Computed values

β-Ga2O3 (space group C2/m), Sn on Ga's site next to interstitial O, charge -1, on the O site with 3 Ga at 1.84 to 1.94 Å and the Ga site with 6 O at 1.94 to 2.07 Å, atom: Sn with 7 O at 2.06 to 2.21 Å, part of the defect by r2SCAN => ground-state Bader charge of Sn 2.55 e
amorphous InGaZnO4, In atom (bonded to 6 O; 3.90 Å from the defect) at interstitial H (charge +1; as a hydroxyl; nearest metals Ga at 2.3 Å, Zn at 2.5 Å, Zn at 2.5 Å, In at 2.6 Å and Zn at 2.7 Å) by r2SCAN (remark: such values missed their lab check, which had only other elements; a learned potential made the glass) => ¹¹⁵In C_Q 215 MHz, quadrupolar asymmetry 0.47